First-principles data

a free-standing (100) film of 6 cation layers cut from polar orthorhombic (Pca21) ZrO2, polar axis c, with 1 × (O replaced by NH) on each face per 26 Å² cell
functional: r2SCAN+rVV10
remark: not checked against measurements
cation sublattice layer spacing L1–L2 (L1 at the surface, both faces averaged): 2.636 Å
cation sublattice layer spacing L2–L3 (L1 at the surface, both faces averaged): 2.657 Å
cation sublattice layer spacing L3–L4 (L1 at the surface, both faces averaged): 2.655 Å

a free-standing (112) film of 6 cation layers cut from anatase (I41/amd) TiO2, bare
functional: r2SCAN+rVV10
remark: not checked against measurements
cation sublattice layer spacing L1–L2 (L1 at the surface, both faces averaged): 2.279 Å
cation sublattice layer spacing L2–L3 (L1 at the surface, both faces averaged): 2.319 Å
cation sublattice layer spacing L3–L4 (L1 at the surface, both faces averaged): 2.316 Å